Calculated properties

Within r2SCAN, interstitial tungsten in gallium nitride (spin magnetic moments of 1 and 0 μB in charge states +5 and +4, respectively) (remark: an unsure charge correction; one charge would lose its carrier to a band; this method missed its lab check) is found to have an E(5+/4+) - E_VBM of -0.13 eV and an E_CBM - E(5+/4+) of 2.50 eV.
A nitrogen dopant on an oxygen site next to an aluminum dopant on an indium site in bixbyite indium oxide (lowest-energy configuration for each charge state) was studied in HSE06 (remark: its two charges lie on unlike sites or axes; not checked against measurements), where its E(+/0) - E_VBM equals 1.98 eV, its pressure coefficient of ε(+1/0) − E_V equals -4 meV/GPa and its ∂(E_CBM − ε(+1/0))/∂P equals 42 meV/GPa.
Within DD-RSH-CAM, an yttrium dopant on a titanium site in anatase titanium dioxide (remark: this method missed its lab check) is found to have an E(0/-) - E_VBM of 1.74 eV and an E_CBM - E(0/-) of 2.92 eV.
Within HSE06, B on O's site in rutile GeO2 (space group P42/mnm) (remark: a charge may not be stable; the host's gap may be too narrow) is found to have an E(3+/2+) - E_VBM of 2.87 eV, an E_CBM - E(3+/2+) of 0.93 eV, an E(2+/+) - E_VBM of 2.88 eV and an E_CBM - E(2+/+) of 0.92 eV.
Within HSE06, interstitial hydrogen next to a substitutional tin atom in germanium (spin magnetic moments of 0 and 1 μB in charge states +1 and 0, respectively, metastable in charge state 0) (remark: one charge is never the lowest (negative U); the pair isn't bound at some charges; depends on the cell's size) is found to have an E(+/0) - E_VBM of 0.72 eV and an E_CBM - E(+/0) of 0.08 eV.
Interstitial iron in ordered In0.125Al0.875N (space group Cm) (ordered alloy) was studied in DD-RSH-CAM (remark: a lower state may be missing; less sure for a partly filled d or f shell; this method missed its lab check), where its E(3+/2+) - E_VBM equals 1.15 eV, its E_CBM - E(3+/2+) equals 4.08 eV, its E(2+/+) - E_VBM equals 3.01 eV, its E_CBM - E(2+/+) equals 2.21 eV, its E(+/0) - E_VBM equals 4.92 eV and its E_CBM - E(+/0) equals 0.30 eV.
Within HSE06, interstitial As in 1T-HfS2 (space group P-3m1) (remark: a lower state may be missing; the guest may have taken a host atom's site; not converged with the cell's size; this method missed its lab check) is found to have an E(3+/+) - E_VBM of 1.49 eV and an E_CBM - E(3+/+) of 0.34 eV.
Within r2SCAN+rVV10 with spin–orbit coupling, Pt-site Ru in free-standing 1T-PtSe2 single layer (remark: such values missed their lab check) is found to have an E(-/2-) - E_VBM of 1.89 eV, an E_CBM - E(-/2-) of -0.50 eV and a CTL (-1/-2) w.r.t. vacuum of -3.86 eV.
An iridium dopant on a silicon site in α-quartz silica (space group P3221) was studied in G0W0 from r2SCAN + r2SCAN relaxation energies (remark: spin-orbit coupling matters here, and is left out; less sure for a partly filled d or f shell; an unsure finite-size correction; a charge may not be stable; the host's gap may be too narrow; not converged with the cell's size; not checked against measurements), where its E(2-/3-) - E_VBM equals 8.30 eV and its E(3-/4-) - E_VBM equals 8.46 eV.
Within G0W0 from r2SCAN + r2SCAN relaxation energies, interstitial tantalum in monoclinic hafnium oxide (remark: a lower state may be missing; spin-orbit coupling matters here, and is left out; less sure for a partly filled d or f shell; an unsure finite-size correction; the host's gap may be too narrow; not converged with the cell's size; not checked against measurements) is found to have an E(5+/4+) - E_VBM of 2.33 eV.
Within HSE06, interstitial Ir in diamond cubic Si (space group Fd-3m) (net spin 0 μB at charge +1 and 1 μB at charge 0) (remark: the spin is unsure) is found to have an E(+/0) - E_VBM of 0.31 eV and an E_CBM - E(+/0) of 0.83 eV. As measured, Si (Fd-3m) has a defect level below the conduction band of 0.16 eV (for Ir, donor, interstitial, tentative assignment).
Sb on Ga's site in CuAu-ordered GaAlAs2 (space group P-4m2) (an ordered alloy) was studied in HSE06, where its E(2+/+) - E_VBM equals 0.84 eV, its E_CBM - E(2+/+) equals 1.01 eV, its E(+/0) - E_VBM equals 1.21 eV and its E_CBM - E(+/0) equals 0.64 eV.
an extra Ge atom in hydrogenated amorphous silicon carbonitride (SiCN:H) with 39% H (mean over cells' lowest sites) was studied in r2SCAN+rVV10 on r2SCAN geometries (remark: not checked against measurements; the glass is a bond-switching model), where its E(2+/0) - E_VBM equals 0.66 eV.
Within DD-RSH-CAM, interstitial Au in wurtzite AlN (space group P63mc) (remark: a lower state may be missing; spin-orbit coupling matters here, and is left out; less sure for a partly filled d or f shell; this method missed its lab check) is found to have an E(+/-) - E_VBM of 4.95 eV and an E_CBM - E(+/-) of 1.45 eV.
A boron dopant on a zirconium site in ordered Hf0.5Zr0.5O2 (space group Cmmm) was studied in r2SCAN with HSE06 band edges + a polaron self-interaction correction (remark: the host's gap may be too narrow; the carriers probably lie mostly on the host's atoms; this method missed its lab check), where its E(3+/0) - E_VBM equals 0.89 eV, its E_CBM - E(3+/0) equals 4.41 eV, its E(0/-) - E_VBM equals 1.02 eV and its E_CBM - E(0/-) equals 4.27 eV.
an interstitial Bi solute atom in hydrogenated amorphous silicon carbonitride SiCN:H (39% H) (lowest-energy site per supercell, averaged over supercells) was studied in HSE06 on r2SCAN geometries (remark: not checked against measurements; the glass is a bond-switching model), where its E(3+/2+) - E_VBM equals 0.11 eV, its E(2+/+) - E_VBM equals 0.65 eV, its E(+/0) - E_VBM equals 1.55 eV and its E(0/-) - E_VBM equals 2.84 eV.